We ran vdW-DF2 on rock salt CsF (+0.75% equibiaxial strain in (001)) and found that its electron effective mass m* is 0.41 mₑ.